Simulation summary

PBEsol on HSE06 geometries gives Ge_{La}–Al_{La} in A-La2O3 (charge 0, spin 1/2, about C1 symmetry, nucleus: La with 7 O at 2.38 to 2.80 Å, 5.42 Å from the atom with the most spin) (remark: this charge is never the stable one) a Voronoi spin population of the atom of 0.004 electrons.
PBEsol on HSE06 geometries gives Cl_{C}–Al_{Si} in 4H-SiC (4H polytype, charge -1, spin 1/2, on the hexagonal site of C and the quasi-cubic site of Si, about C1 symmetry, nucleus: Si with 4 C at 1.88 to 1.90 Å, 2.65 Å from the atom with the most spin) a Voronoi spin population of the atom of 0.052 electrons.
PBEsol on HSE06 geometries predicts that Zr_{Ga} in zinc blende GaAs in No. 216 (charge 0, spin 1/2, about D2 symmetry, nucleus: Ga with 4 As at 2.45 Å, 8.03 Å from the atom with the most spin, mean of 4 alike) has a Voronoi spin population of the atom of 0.002 electrons.
DD-PBE0 on HSE06 geometries gives N_{O}–La_{Hf} in ordered Hf0.5Zr0.5O2 in No. 7 (polar orthorhombic phase, Hf and Zr in alternate (001) planes, charge +1, spin 1/2, on the O site with 2 Hf and 2 Zr at a mean 2.19 Å, about C1 symmetry, nucleus: Hf with 6 O at 1.97 to 2.27 Å and 1 N at 2.15 Å, 2.15 Å from the atom with the most spin) (remark: this charge is never the stable one) a Voronoi spin population of the atom of -0.006 electrons.
DD-PBE0 on HSE06 geometries gives Cr_{Ge} in α-Ge (at the measured lattice, charge -1, spin 3/2, about C3v symmetry, nucleus: Ge with 4 Ge at 2.43 to 2.45 Å, 6.12 Å from the atom with the most spin, mean of 3 alike) (remark: may be spin-contaminated; sensitive to the k-mesh) a Voronoi spin population of the atom of 0.005 electrons.
PBEsol on HSE06 geometries gives Y_{Hf}–La_{Hf} in baddeleyite-type HfO2 (charge -1, spin 1/2, about C1 symmetry, nucleus: La with 7 O at 2.24 to 2.44 Å, part of the defect, 2.3 Å from the atom with the most spin) (remark: this charge is never the stable one) a Voronoi spin population of the atom of 0.037 electrons.
r2SCAN on HSE06 geometries gives Li_{C} in cubic diamond (C) (charge -1, spin 1, about Cs symmetry, nucleus: C with 4 C at 1.53 to 1.55 Å, 2.38 Å from the atom with the most spin, mean of 2 alike) a Voronoi spin population of the atom of 0.035 electrons.
HSE gives Cr_{i}–Au_{Si} in diamond cubic Si in No. 227 (charge 0, spin 3/2, about C3v symmetry, nucleus: Si with 4 Si at 2.36 Å, 6.07 Å from the atom with the most spin, mean of 6 alike) (remark: may be spin-contaminated; sensitive to the k-mesh) a Voronoi spin population of the atom of -0.024 electrons, a local s-channel spin population (PAW-sphere projection) of -0.002 electrons, a local p-channel spin population (PAW-sphere projection) of -0.009 electrons and an integrated d spin density inside the atomic PAW sphere of -0.001 electrons.
HSE gives Tc on Ga's site in zinc-blende GaP in F-43m (charge -1, spin 1/2, about C3v symmetry, nucleus: P with 4 Ga at 2.35 to 2.36 Å, 5.88 Å from the atom with the most spin, mean of 3 alike) a Voronoi spin population of the atom of 0.008 electrons, a local s-channel spin population (PAW-sphere projection) of 0.002 electrons and a local p-channel spin population (PAW-sphere projection) of 0.003 electrons.
PBEsol on HSE06 geometries gives V_{O}–Mg_{Zr} in m-ZrO2 (charge -1, spin 1/2, on the O site with 3 Zr at a mean 2.09 Å, about C1 symmetry, nucleus: Zr with 6 O at 2.05 to 2.26 Å, 3.43 Å from the atom with the most spin) a Voronoi spin population of the atom of 0.250 electrons.
r2SCAN on HSE06 geometries predicts that a vacancy of N next to interstitial H in BN in F-43m (charge +1, spin 1/2, about C3v symmetry, nucleus: N with 4 B at 1.54 to 1.56 Å, 2.21 Å from the atom with the most spin, mean of 3 alike) has a Voronoi spin population of the atom of 0.012 electrons.
HSE gives Ti on Hf's site next to Y on Hf's site in HfSiO4 in I41/amd (charge 0, spin 1/2, about C1 symmetry, nucleus: Si with 4 O at 1.61 to 1.67 Å, 3.22 Å from the atom with the most spin) a Voronoi spin population of the atom of -0.003 electrons, a local s-channel spin population (PAW-sphere projection) of -0.002 electrons, a local p-channel spin population (PAW-sphere projection) of -0.004 electrons and an integrated d spin density inside the atomic PAW sphere of 0.002 electrons.
DD-PBE0 on HSE06 geometries gives Ir_{i} in beta-Si3N4 in No. 176 (charge -2, spin 1/2, about C3h symmetry, nucleus: Si with 4 N at 1.78 to 1.86 Å and 1 Ir at 2.45 Å, 2.45 Å from the atom with the most spin, mean of 3 alike) (remark: this charge is never the stable one) a Voronoi spin population of the atom of 0.043 electrons.
r2SCAN on HSE06 geometries predicts that Zn_{Ga}–Cd_{Ga} in wurtzite GaN in No. 186 (charge 0, spin 1, about C1 symmetry, nucleus: Ga with 4 N at 1.93 to 1.95 Å, 1.93 Å from the atom with the most spin, mean of 2 alike) has a Voronoi spin population of the atom of -0.003 electrons.
DD-PBE0 on HSE06 geometries predicts that O_{i}–Zr_{Si} in α-quartz SiO2 in No. 154 (charge -1, spin 1/2, about C1 symmetry, nucleus: Si with 5 O at 1.66 to 1.79 Å, 1.79 Å from the atom with the most spin) has a Voronoi spin population of the atom of -0.016 electrons.
DD-PBE0 on HSE06 geometries gives Ni_{Si} in zinc blende Si0.5Ge0.5 (an ordered alloy, charge +1, spin 1/2, about C3v symmetry, nucleus: Ge with 4 Si at 2.40 Å, 6.04 Å from the atom with the most spin, mean of 3 alike) (remark: sensitive to the k-mesh) a Voronoi spin population of the atom of 0.023 electrons.